Q: What does HSEsol give for a neutral Fe vacancy (V_Fe) (next to 4 Co and 10 Fe) in Fe9Co2Pt (P4/mmm) (24-atom simulation cell)?
A: The electronic DOS in a window of about ±0.4 eV centered on the Fermi energy is 0.321 states/eV per atom, the DOS spin polarization near E_F is -36.07 %, the M_tot per cell is 58.6 Bohr magnetons and the largest single-site spin moment (m_max) is 3.277 Bohr magnetons.

Task: estimate the r²SCAN+D3(BJ)+SOC result for Se substituting for P (Se_P) in La8SbP3Te4 (R-3m) (1 in every 6 substituted).
Answer: electronic DOS in a window of about ±0.4 eV centered on the Fermi energy 0.437 states/eV per atom

Q: What does r2SCAN meta-GGA give for Pd6CuGa (P4/mmm)?
A: The electronic DOS in a window of about ±0.4 eV centered on the Fermi energy is 0.840 states/eV per atom.

Q: What does HSE06 hybrid DFT give for W substituting for Mn (W_Mn) in MnGa4 (R-3m) (1 in every 6 substituted)?
A: The electronic DOS in a window of about ±0.4 eV centered on the Fermi energy is 0.184 states/eV per atom, the DOS spin polarization near E_F is 3.21 %, the M_tot per cell is 1.468 Bohr magnetons and the largest single-site spin moment (m_max) is 2.687 Bohr magnetons.

Q: What does BEEF-vdW give for Pt2NiAgCu8 (P2/m)?
A: The electronic DOS in a window of about ±0.4 eV centered on the Fermi energy is 0.531 states/eV per atom.

Task: estimate the DFT (PBEsol) result for a neutral B vacancy (V_B) in Fe3Ni20B6 (Fm-3m) (29-atom simulation cell).
Answer: electronic DOS in a window of about ±0.4 eV centered on the Fermi energy 0.886 states/eV per atom, DOS spin polarization near E_F -26.26 %, M_tot per cell 13.03 Bohr magnetons and largest single-site spin moment (m_max) 3.072 Bohr magnetons

Task: estimate the DFT (PBEsol) result for neutral Sc on the La site (Sc_La) (site 1 of 2) in La3Y2ScTe6 (C2/m) (36-atom simulation cell).
Answer: electronic DOS in a window of about ±0.4 eV centered on the Fermi energy 0.707 states/eV per atom

Q: What does r2SCAN meta-GGA give for a neutral Ag vacancy (next to 7 Ag, 2 Au and 2 Zn) in Au3Ag7Zn (P3) (33-atom cell)?
A: The electronic DOS in a window of about ±0.4 eV centered on the Fermi energy is 0.252 states/eV per atom.

Q: What does HSE06 hybrid DFT give for Ag3Al5 (P-4m2)?
A: The electronic DOS in a window of about ±0.4 eV centered on the Fermi energy is 0.325 states/eV per atom.

Task: estimate the DFT (PBEsol) result for a neutral Sc vacancy (V_Sc) in Sc3RuCoGa4 (P3) (27-atom simulation cell).
Answer: electronic DOS in a window of about ±0.4 eV centered on the Fermi energy 0.618 states/eV per atom

Task: estimate the r²SCAN+SOC result for a neutral In vacancy (site 2 of 3) in In3Al2N3As2 (Cm) (30-atom cell).
Answer: electronic DOS in a window of about ±0.4 eV centered on the Fermi energy 0.282 states/eV per atom

Task: estimate the DFT-LDA result for Al substituting for Ga (Al_Ga) in Ca4GaP (P4/mmm) (Al doping level: 25%).
Answer: electronic DOS in a window of about ±0.4 eV centered on the Fermi energy 0.516 states/eV per atom